First-principles data

| formula | space group | method | refractive index at long wavelengths | electronic permittivity | refractive index at 589 nm | birefringence at long wavelengths | birefringence at 589 nm | onset of direct absorption at 1 per μm [eV] |
|---|---|---|---|---|---|---|---|---|
| Pd3FeO6 | Cmmm | r²SCAN+U shifted to the HSE06 gap | 3.74 | 14.0 | 4.12 | 0.254 | 0.973 | 0.69 |